Computed values

rocksalt USb, (001) facet, 9.1 Å thick layer by PBEsol+SOC => near-Fermi-level density of states (DOS, window half-width ≈ 0.2 eV) 3.433 states/eV per atom, maximum atom-resolved spin moment 2.055 Bohr magnetons, maximum absolute site-resolved orbital moment m_orb 3.346 Bohr magnetons
V3Mo (Immm) by SOGGA => near-Fermi-level density of states (DOS, window half-width ≈ 0.2 eV) 1.289 states/eV per atom, mean Fermi velocity ⟨vF⟩ 3.346 10⁵ m/s
AuAg (P-6m2, #187), (11-20) facet, 5.7 Å thick layer by WC => near-Fermi-level density of states (DOS, window half-width ≈ 0.2 eV) 0.360 states/eV per atom
LaZrPd2Sb2 (P-3m1, #164) by HSE06 hybrid DFT => near-Fermi-level density of states (DOS, window half-width ≈ 0.2 eV) 0.404 states/eV per atom
ZrNbCAs (P-3m1, #164), (11-20) facet, 5.0 Å thick layer by DFT (PBEsol) => near-Fermi-level density of states (DOS, window half-width ≈ 0.2 eV) 0.563 states/eV per atom
Y5PtAu4 (P4/mmm, #123), (110) facet, 7.5 Å thick layer by DFT (PBEsol) => near-Fermi-level density of states (DOS, window half-width ≈ 0.2 eV) 0.835 states/eV per atom
TiRhSi, (100)-oriented film, roughly 12 Å in thickness, outermost Ti sites occupied by Ta by r2SCAN meta-GGA => near-Fermi-level density of states (DOS, window half-width ≈ 0.2 eV) 0.627 states/eV per atom
TaNiP (Pnma, #62), (100) facet, 12.1 Å thick layer by HSE06 hybrid DFT => near-Fermi-level density of states (DOS, window half-width ≈ 0.2 eV) 0.390 states/eV per atom
AuIn2Sn2Sb (R-3m) by HSEsol => near-Fermi-level density of states (DOS, window half-width ≈ 0.2 eV) 0.356 states/eV per atom
WFePt2 (I4/mmm, #139), (100) facet, 7.5 Å thick layer by HSE06 hybrid DFT => near-Fermi-level density of states (DOS, window half-width ≈ 0.2 eV) 0.400 states/eV per atom, spin polarization P close to the Fermi level -11.91 %, maximum atom-resolved spin moment 3.350 Bohr magnetons
BaBi5 (Immm, #71), (100) facet, 10.1 Å thick layer by r2SCAN+SOC (remark: doubtful) => near-Fermi-level density of states (DOS, window half-width ≈ 0.2 eV) 0.570 states/eV per atom
Ba6CaMg (I4/mmm, #139), (100) facet, 15.9 Å thick layer by HSE06 hybrid DFT => near-Fermi-level density of states (DOS, window half-width ≈ 0.2 eV) 1.225 states/eV per atom
Au8Ag, (110)-oriented film, ≈12-Å-thick layer, film plane {100} in the underlying cubic frame by HSEsol => near-Fermi-level density of states (DOS, window half-width ≈ 0.2 eV) 0.265 states/eV per atom
La3Pt2NiIn3 (P-62m, #189), (10-10) facet, 19.7 Å thick layer by HSE06 hybrid DFT => near-Fermi-level density of states (DOS, window half-width ≈ 0.2 eV) 0.653 states/eV per atom
Ti3In (Fm-3m, #225), (110) facet, 6.9 Å thick layer by v2-sregTM => near-Fermi-level density of states (DOS, window half-width ≈ 0.2 eV) 1.093 states/eV per atom, spin polarization P close to the Fermi level -7.81 %
Co2NiTe6 (P-31m), sheet, 2 layers by rVV10 => near-Fermi-level density of states (DOS, window half-width ≈ 0.2 eV) 0.509 states/eV per atom
CuO (I4/m, #87), (100) facet, 6.8 Å thick layer by r2SCAN meta-GGA => near-Fermi-level density of states (DOS, window half-width ≈ 0.2 eV) 0.595 states/eV per atom
Ta8Cr (I4/mmm), (110) surface, 6.9 Å film by r2SCAN meta-GGA => near-Fermi-level density of states (DOS, window half-width ≈ 0.2 eV) 1.248 states/eV per atom
FeCoPtNi (I-4m2), (100) surface, 3.7 Å film by HSE06 hybrid DFT (remark: doubtful: the cells may be in different spin or electronic states, so their differences needn't come from the stated change) => near-Fermi-level density of states (DOS, window half-width ≈ 0.2 eV) 0.335 states/eV per atom, spin polarization P close to the Fermi level -31.55 %
LaCu2P2 (P-3m1, #164) by r2SCAN+rVV10 => near-Fermi-level density of states (DOS, window half-width ≈ 0.2 eV) 0.564 states/eV per atom
TaIrAl (P-62m), (10-10) surface, 19.3 Å film by DFT-LDA => near-Fermi-level density of states (DOS, window half-width ≈ 0.2 eV) 0.569 states/eV per atom
Hf2S (P-3m1, #164) by OFR2 => near-Fermi-level density of states (DOS, window half-width ≈ 0.2 eV) 0.267 states/eV per atom, mean Fermi velocity ⟨vF⟩ 5.091 10⁵ m/s
Pd3In (P6_3/mmc, #194), (0001) facet, 20.4 Å thick layer by r2SCAN meta-GGA => near-Fermi-level density of states (DOS, window half-width ≈ 0.2 eV) 0.702 states/eV per atom
Sc2HfIr2 (P-3m1, #164), (11-20) facet, 6.7 Å thick layer by DFT (PBEsol) => near-Fermi-level density of states (DOS, window half-width ≈ 0.2 eV) 0.882 states/eV per atom